{"formula": "tin germanide SnGe2", "sg": "I-4m2, tetragonal", "xc": "r²SCAN", "lattice constant a [Å]": 4.225, "lattice constant c [Å]": 18.00}